According to DFT-PBEsol, Al₂Mg₃Se₆ (#146) has an elastic constant C13 of 23.06 GPa, an elastic constant C33 of 68.12 GPa, an elastic constant C44 of 14.05 GPa, a Poisson's ratio (Hill average) of 0.306, a longitudinal speed of sound in a polycrystal of 3.906 km/s and a transverse speed of sound in a polycrystal of 2.065 km/s.
According to AM05, tetragonal SnTiO3 (P4mm) has an elastic constant C13 of 54.54 GPa, an elastic constant C33 of 50.22 GPa, an elastic constant C44 of 30.02 GPa, a Poisson's ratio (Hill average) of 0.269, a longitudinal speed of sound in a polycrystal of 4.732 km/s and a transverse speed of sound in a polycrystal of 2.660 km/s.
At the BLYP level, FHLa₂Te₂ (#187) shows an elastic constant C13 of 30.82 GPa, an elastic constant C33 of 96.83 GPa, an elastic constant C44 of 35.18 GPa, a Poisson's ratio (Hill average) of 0.254, a longitudinal speed of sound in a polycrystal of 4.105 km/s and a transverse speed of sound in a polycrystal of 2.358 km/s.
According to DFT-PBEsol, CFe₂SnW (#123) has an elastic constant C13 of 101.0 GPa, an elastic constant C33 of 536.8 GPa, an elastic constant C44 of 83.77 GPa, a largest spin moment on one atom of 1.712 μB, a Poisson's ratio (Hill average) of 0.288 and a longitudinal speed of sound in a polycrystal of 5.711 km/s.
At the DFT-PBEsol level, GdPdSn (P-62m) shows an elastic constant C13 of 83.34 GPa, an elastic constant C33 of 133.6 GPa, an elastic constant C44 of 58.63 GPa, a largest spin moment on one atom of 7.002 μB, a Poisson's ratio (Hill average) of 0.302 and a longitudinal speed of sound in a polycrystal of 4.081 km/s.
According to DFT-PBEsol, CsRbLa2O4 (P-6m2) has an elastic constant C13 of 32.27 GPa, an elastic constant C33 of 105.7 GPa, an elastic constant C44 of 17.32 GPa, a median energy of the optical transitions of 8.252 eV, a Poisson's ratio (Hill average) of 0.305 and a longitudinal speed of sound in a polycrystal of 4.415 km/s.
At the DFT-PBEsol level, Al₃CrSi₂Zr₃ (#189) shows an elastic constant C13 of 99.13 GPa, an elastic constant C33 of 219.2 GPa, an elastic constant C44 of 109.7 GPa, a largest spin moment on one atom of 1.161 μB, a Poisson's ratio (Hill average) of 0.252 and a longitudinal speed of sound in a polycrystal of 6.865 km/s.
According to DFT-r2SCAN, Nb2Pb (I4/mmm) has an elastic constant C13 of 101.3 GPa, an elastic constant C33 of 238.1 GPa, an elastic constant C44 of 82.89 GPa, a Poisson's ratio (Hill average) of 0.281, a longitudinal speed of sound in a polycrystal of 4.785 km/s and a transverse speed of sound in a polycrystal of 2.640 km/s.
At the DFT-PBEsol level, Cd3Zn2S3Te2 (I-4m2) shows an elastic constant C13 of 48.50 GPa, an elastic constant C33 of 72.90 GPa, an elastic constant C44 of 25.46 GPa, a Poisson's ratio (Hill average) of 0.346, a longitudinal speed of sound in a polycrystal of 3.967 km/s and a transverse speed of sound in a polycrystal of 1.927 km/s.
According to DFT-PBEsol, CuIn₅S₄Se₄ (#111) has an elastic constant C13 of 25.75 GPa, an elastic constant C33 of 46.99 GPa, an elastic constant C44 of 23.84 GPa, a Poisson's ratio (Hill average) of 0.277, a longitudinal speed of sound in a polycrystal of 3.394 km/s and a transverse speed of sound in a polycrystal of 1.884 km/s.
According to DFT-HSE06, LaCuCdAs2 (P3m1) has an elastic constant C13 of 33.19 GPa, an elastic constant C33 of 77.68 GPa, an elastic constant C44 of 14.65 GPa and a Poisson's ratio (Hill average) of 0.296.
At the DFT-r2SCAN level, AlGaPSb (#115) shows an elastic constant C13 of 48.59 GPa, an elastic constant C33 of 110.3 GPa, an elastic constant C44 of 51.93 GPa, a Poisson's ratio (Hill average) of 0.246, a Vickers hardness (empirical estimate) of 6.345 GPa and a longitudinal speed of sound in a polycrystal of 5.430 km/s.